At the r²SCAN level, PdPt5 in P4/mmm shows a universal anisotropic index of 0.40. At the r2SCAN+rVV10 level, Y6AuBi2 in P-62m shows a universal anisotropic index of 0.71.